Calculated properties

Formula	System	Theory	Remark	Result
gaseous GaMe2(hmds)	name: (bis(trimethylsilyl)amido)dimethylgallium	binary-encounter-Bethe (BEB) theory on Hartree-Fock orbitals with an ωB97M-V threshold	not checked against measurements	total electron ionization cross section at 10 eV 0.301 Å²; total electron ionization cross section at 12 eV 0.989 Å²; total electron ionization cross section at 15 eV 3.54 Å²; total electron ionization cross section at 20 eV 11.6 Å²; total electron ionization cross section at 30 eV 22.8 Å²; total electron ionization cross section at 50 eV 32.0 Å²
gaseous Si(SH)2	name: bis(sulfanyl)silicon	binary-encounter-Bethe (BEB) theory on G0W0 levels//ωB97X-D3(BJ)	not checked against measurements	total electron ionization cross section at 10 eV 0.205 Å²; total electron ionization cross section at 12 eV 1.18 Å²; total electron ionization cross section at 15 eV 3.21 Å²; total electron ionization cross section at 20 eV 6.36 Å²; total electron ionization cross section at 30 eV 10.1 Å²; total electron ionization cross section at 50 eV 12.3 Å²
gaseous GeCl3(NEt2)	name: trichloro(diethylamino)germane	binary-encounter-Bethe (BEB) theory on G0W0 levels//ωB97X-D3(BJ)	not checked against measurements	total electron ionization cross section at 10 eV 0.0954 Å²; total electron ionization cross section at 12 eV 0.435 Å²; total electron ionization cross section at 15 eV 3.20 Å²; total electron ionization cross section at 20 eV 9.50 Å²; total electron ionization cross section at 30 eV 18.4 Å²; total electron ionization cross section at 50 eV 25.5 Å²
gaseous YCp2(SH)	name: bis(cyclopentadienyl)(sulfanyl)yttrium	binary-encounter-Bethe (BEB) theory on G0W0 levels//ωB97X-D3(BJ)	not checked against measurements	total electron ionization cross section at 10 eV 1.22 Å²; total electron ionization cross section at 12 eV 3.58 Å²; total electron ionization cross section at 15 eV 7.74 Å²; total electron ionization cross section at 20 eV 14.9 Å²; total electron ionization cross section at 30 eV 24.7 Å²; total electron ionization cross section at 50 eV 32.2 Å²
gaseous MoH2Cl2	name: dichlorodihydridomolybdenum	binary-encounter-Bethe (BEB) theory on G0W0 levels//ωB97X-D3(BJ)	not checked against measurements	total electron ionization cross section at 10 eV 0.0625 Å²; total electron ionization cross section at 12 eV 0.298 Å²; total electron ionization cross section at 15 eV 2.06 Å²; total electron ionization cross section at 20 eV 5.40 Å²; total electron ionization cross section at 30 eV 9.47 Å²; total electron ionization cross section at 50 eV 12.4 Å²
gaseous BMe2(NHMe)	name: dimethyl(methylamino)borane	binary-encounter-Bethe (BEB) theory on G0W0 levels//ωB97X-D3(BJ)	not checked against measurements	total electron ionization cross section at 10 eV 0.0166 Å²; total electron ionization cross section at 12 eV 0.370 Å²; total electron ionization cross section at 15 eV 1.63 Å²; total electron ionization cross section at 20 eV 4.90 Å²; total electron ionization cross section at 30 eV 9.60 Å²; total electron ionization cross section at 50 eV 13.4 Å²
gaseous SnBr3	name: tin tribromide	binary-encounter-Bethe (BEB) theory on G0W0 levels//ωB97X-D3(BJ)	not checked against measurements	total electron ionization cross section at 10 eV 0.0851 Å²; total electron ionization cross section at 12 eV 0.957 Å²; total electron ionization cross section at 15 eV 4.11 Å²; total electron ionization cross section at 20 eV 8.60 Å²; total electron ionization cross section at 30 eV 13.7 Å²; total electron ionization cross section at 50 eV 16.8 Å²
gaseous SiH(OH)	name: hydrido(hydroxo)silicon	binary-encounter-Bethe (BEB) theory on G0W0 levels//ωB97X-D3(BJ)	not checked against measurements	total electron ionization cross section at 10 eV 0.183 Å²; total electron ionization cross section at 12 eV 0.621 Å²; total electron ionization cross section at 15 eV 1.33 Å²; total electron ionization cross section at 20 eV 2.69 Å²; total electron ionization cross section at 30 eV 4.46 Å²; total electron ionization cross section at 50 eV 5.73 Å²
gaseous Rh(hfac)(C2H4)	name: (ethylene)(hexafluoroacetylacetonato)rhodium	binary-encounter-Bethe (BEB) theory on Hartree-Fock orbitals with an ωB97M-V threshold	not checked against measurements	total electron ionization cross section at 10 eV 0.242 Å²; total electron ionization cross section at 12 eV 0.863 Å²; total electron ionization cross section at 15 eV 2.39 Å²; total electron ionization cross section at 20 eV 5.74 Å²
gaseous NbCl5(SMe2)	name: pentachloro(dimethyl sulfide)niobium	binary-encounter-Bethe (BEB) theory on Hartree-Fock orbitals with an ωB97M-V threshold	not checked against measurements	total electron ionization cross section at 10 eV 0.0119 Å²; total electron ionization cross section at 12 eV 0.379 Å²; total electron ionization cross section at 15 eV 2.89 Å²; total electron ionization cross section at 20 eV 9.50 Å²; total electron ionization cross section at 30 eV 18.6 Å²; total electron ionization cross section at 50 eV 26.0 Å²
gaseous Ru(OH)3	name: trihydroxoruthenium	binary-encounter-Bethe (BEB) theory on Hartree-Fock orbitals with an ωB97M-V threshold	not checked against measurements	total electron ionization cross section at 10 eV 0.0998 Å²; total electron ionization cross section at 12 eV 0.316 Å²; total electron ionization cross section at 15 eV 1.01 Å²
gaseous NiH2	name: nickel dihydride	binary-encounter-Bethe (BEB) theory on G0W0 levels//ωB97X-D3(BJ)	not checked against measurements; a ground state's spin is unsure	total electron ionization cross section at 10 eV 0.0108 Å²; total electron ionization cross section at 12 eV 0.221 Å²; total electron ionization cross section at 15 eV 0.794 Å²; total electron ionization cross section at 20 eV 1.72 Å²; total electron ionization cross section at 30 eV 2.91 Å²; total electron ionization cross section at 50 eV 3.96 Å²